Within hybrid DFT (HSE06), the (110) surface of Ag2SnTe3 (space group Cmc21) (13.5 Å film) is found to have a computed electronic band gap of 1.2 eV. In experiments on bulk Ag2SnTe3 (phase not stated), the band gap is 0.08 eV (thermal gap, transport).
GdMnO3 (space group Pnma) was studied in DFT (PBEsol) (remark: not the ground state), where its net magnetization equals 2.2 μB per atom.
The (11-20) surface of magnesium lead tin sulfide (MgPbSnS3) (space group P3m1) (4.0 Å film) was studied in SCAN+rVV10 (remark: doubtful: it includes the strain energy of another functional's geometry), where its γ_surf equals 0.2 J/m².
Germanium at the aluminum position in Al1 As1 In5 N5 (space group P3m1) (1 in 4) was studied in r2SCAN+rVV10 (remark: doubtful: the moment doesn't fit the electron count, so bands are partly filled on this k-mesh), where its net μ_spin per cell equals 0.778 μB and its max. atomic spin moment ms equals 0.137 μB.